We ran DFT-r2SCAN on SrPtAu₁₁ [C2/m, monoclinic] and found that its CIELAB lightness L* is 80, its a* coordinate in CIELAB color space is 2, its b* is 7 and its CIELAB chroma is 7.
We ran DFT-r2SCAN on Ru₂NiSi [P4/mmm, tetragonal] and found that its CIELAB lightness L* is 79, its a* coordinate in CIELAB color space is 2, its b* is 1 and its CIELAB chroma is 2.
We ran DFT-r2SCAN on VAl₁₃ [C2/m, monoclinic] and found that its CIELAB lightness L* is 90, its a* coordinate in CIELAB color space is 0.00, its b* is 0.00 and its CIELAB chroma is 0.00.
We ran DFT-r2SCAN on HfNiRu₂B [P4/mmm, tetragonal] and found that its CIELAB lightness L* is 77, its a* coordinate in CIELAB color space is -4, its b* is 2 and its CIELAB chroma is 4.
We ran DFT-r2SCAN on ordered Sn₀.₅Ge₀.₅S [Pmm2, orthorhombic] and found that its CIELAB lightness L* is 76, its a* coordinate in CIELAB color space is -2, its b* is -3 and its CIELAB chroma is 3.
When Eu₅Sn₂As₆ [Pbam, orthorhombic] is calculated with r²SCAN+rVV10, the CIELAB lightness L* is 66, the a* coordinate in CIELAB color space is 1, the b* is -4 and the CIELAB chroma is 4.
We ran DFT-r2SCAN on CuGa2Se4 [P-42m] and found that its CIELAB lightness L* is 48, its a* coordinate in CIELAB color space is 0.00, its b* is -10 and its CIELAB chroma is 10.
We ran DFT-r2SCAN on Fe₃Co₃Si₂ [Pmmm, orthorhombic] and found that its CIELAB lightness L* is 79, its a* coordinate in CIELAB color space is -1, its b* is 3 and its CIELAB chroma is 3.
We ran DFT-r2SCAN on CaLa2CoSn [P4/mmm] and found that its CIELAB lightness L* is 73, its a* coordinate in CIELAB color space is 3, its b* is -3 and its CIELAB chroma is 4.
We ran r²SCAN+rVV10 on CaLa₄Te₅ [I4/m, tetragonal] and found that its CIELAB lightness L* is 45, its a* coordinate in CIELAB color space is 15, its b* is -1 and its CIELAB chroma is 15.
When PdInSn [Fmmm] is calculated with DFT-r2SCAN, the CIELAB lightness L* is 85, the a* coordinate in CIELAB color space is -2, the b* is 1 and the CIELAB chroma is 3.
We ran DFT-r2SCAN on Gd₂Ag [I4/mmm, tetragonal] and found that its CIELAB lightness L* is 78, its a* coordinate in CIELAB color space is -3, its b* is 1 and its CIELAB chroma is 3.